La3ScN2O3 (Cm) by DFT-HSE06 → calculated band-gap energy 2.72 eV